YCdGaGe (P-3m1), (11-23) facet
functional: r2SCAN
E_surf: 0.91 J/m2

Al₂VO₄ (P4₁22), (1 1 0) facet
functional: r²SCAN+U
E_surf: 1.71 J/m2

Fe₃Ga₄ (C2/m), (1 1 -1) facet
functional: r2SCAN
E_surf: 1.45 J/m2

CaPb₃Ru₄O₁₄ (R-3m), (10-11) facet
functional: r2SCAN
E_surf: 0.91 J/m2

monoclinic beta-molybdenum trioxide, (1 0 -2) facet
functional: r²SCAN+U
E_surf: 0.32 J/m2

beryllium polonide (BePo) (P6₃mc), (21-30) facet
functional: r2SCAN
E_surf: 0.31 J/m2

potassium amide (KNH₂) (P2₁/m), (1 1 0) facet
functional: r2SCAN
E_surf: 0.11 J/m2

PbSn₂I₆ (P-31m), (10-12) facet
functional: r2SCAN
E_surf: 0.09 J/m2

lead metastannate (PbSnO₃) (R-3), (0001) facet
functional: r2SCAN
E_surf: 0.04 J/m2

SmCoGa₅ (P4/mmm), (0 0 1) facet, spin-paired calculation
functional: r2SCAN
E_surf: 1.09 J/m2

Bi2W2O9 (Cmc21), (100) surface
functional: r2SCAN
E_surf: 0.86 J/m2

Na₂Tl₅Ag₃Mg₂Hg₂S₁₄ (C2/m), (6 0 -1) facet
functional: r2SCAN
remark: perhaps lowered by a distortion
E_surf: 0.26 J/m2

Ba₂HfTaO₆ (P4/mmm), (1 0 0) facet
functional: r2SCAN
E_surf: 1.23 J/m2

type-I clathrate Ba₄Pt₃Si₂₀, (2 1 1) facet
functional: r2SCAN
E_surf: 0.99 J/m2

strontium tungstate (SrWO₄) (I4₁/amd), (1 1 0) facet
functional: r²SCAN+rVV10
E_surf: 0.66 J/m2

Ca₄SiTe₂ (I-42d), (0 0 1) facet
functional: r2SCAN
E_surf: 0.60 J/m2

Cu₃Hg₄Ga (P4/mmm), (0 0 1) facet
functional: r2SCAN
remark: perhaps lowered by a distortion
E_surf: 0.38 J/m2

Li₂Mg₂Nb₅Ir₅Zn₄Ga₂ (Imm2), (1 5 2) facet
functional: r2SCAN
remark: may be polar
E_surf: 2.05 J/m2

AgAu₃Sc₄O₈ (R-3m), (10-14) facet
functional: PBEsol
E_surf: 1.57 J/m2

Nb₃F₇ (Cmce), (0 1 0) facet
functional: r²SCAN+rVV10
E_surf: 0.30 J/m2

MgTa2N4 (Cmcm), (131) surface
functional: r2SCAN
E_surf: 1.67 J/m2

Zr₁₅WO₉N₁₆ (R3), (11-20) facet
functional: r2SCAN
E_surf: 1.52 J/m2

CaAl₂C₂ (P-3m1), (01-12) facet
functional: r2SCAN
E_surf: 1.57 J/m2

Zr₆Pd₂Hg (I4/mmm), (0 0 1) facet
functional: r2SCAN
E_surf: 1.38 J/m2

WSe (P6₃/m), (13-40) facet
functional: r2SCAN
E_surf: 0.05 J/m2

Sc3ZrN (Pm-3m), (221) surface
functional: r2SCAN
E_surf: 1.55 J/m2

Th₂CuAl (Amm2), (0 1 3) facet
functional: r2SCAN
E_surf: 1.24 J/m2

GaAlN2 (I-42d), (110) surface
functional: r²SCAN+rVV10
E_surf: 2.50 J/m2

tetragonal CrB (I41/amd), (110) surface
functional: r2SCAN
E_surf: 2.89 J/m2

Pt₃Te₈ (R-3), (11-20) facet
functional: r2SCAN
E_surf: 0.28 J/m2

Ta₂Co₂GaSb (Pmc2₁), (1 1 1) facet
functional: r²SCAN+rVV10
E_surf: 1.90 J/m2

Sr₂BeAs₂ (Ibam), (0 1 0) facet
functional: r²SCAN+rVV10
E_surf: 0.59 J/m2